First-principles data

## trigonal K3CuCr2O8 (P-3m1)
PBE results
effective mass of electrons: 2.28 m0